Calculated properties

Q: What does HSE06 give for a (11-20) slab of rhombohedral InGa3AlP5 (R3m) (t_film = 7.8 Å)?
A: The E_vac − E_CBM is 3.84 eV.

Q: What does LDA give for a freestanding sheet of WMoS4?
A: The E_vac − E_CBM is 4.39 eV.

Task: estimate the PBE result for the (110) surface of SnGe (F-43m) (8.6 Å film, hydrogen-capped).
Answer: E_vac − E_CBM 4.03 eV

Task: estimate the HSE06 result for a (100) slab of tetragonal iron(II) tantalate (FeTa2O6) (P4_2/mnm) (t_film = 9.6 Å).
Answer: E_vac − E_CBM 4.65 eV

Task: estimate the LDA result for a (001) slab of cubic sodium thioantimonate (t_film = 14.2 Å).
Answer: E_vac − E_CBM 4.12 eV

Q: What does PBEsol give for a (010) slab of diaspore (HAlO2) (t_film = 4.3 Å)?
A: The E_vac − E_CBM is 4.66 eV.

Task: estimate the HSE06@PBE result for a (11-20) slab of trigonal MgZn3S4 (P3m1) (t_film = 9.6 Å).
Answer: E_vac − E_CBM 3.03 eV

Task: estimate the PBE0@PBE result for a (11-20) slab of rhombohedral cesium germanium bromide (t_film = 8.0 Å).
Answer: E_vac − E_CBM 2.56 eV

Q: What does HSE03 give for a (110) slab of 3C-aluminum nitride (t_film = 9.3 Å)?
A: The E_vac − E_CBM is 2.85 eV.
Measurements on AlN (P63mc) find an electron affinity of 1.9 eV.

Q: What does HSE06@PBE give for the (11-20) surface of GaAlP2 (R3m) (7.8 Å film)?
A: The E_vac − E_CBM is 3.96 eV.

Q: What does HSE06@PBE give for a (100) slab of orthorhombic HfSnO4 (Cmmm) (t_film = 6.8 Å)?
A: The E_vac − E_CBM is 5.48 eV.

Task: estimate the SCAN result for a (100) slab of tetragonal BaClBr (P4/nmm) (t_film = 7.4 Å).
Answer: E_vac − E_CBM 2.16 eV